DFT results

| Crystal | Space group | Functional | Result |
|---|---|---|---|
| Sc₃Co | No. 71 | r²SCAN | ρλ product along the least favorable axis 18.0 ×10⁻¹⁶ Ω m²; spin polarisation of the current 12 % |
| MnPtCu2 | I4/mmm | r²SCAN | elastic constant C11 220 GPa; elastic constant C12 147 GPa; elastic constant C13 140 GPa; elastic constant C33 210 GPa; elastic constant C44 92.1 GPa; elastic constant C66 91.2 GPa |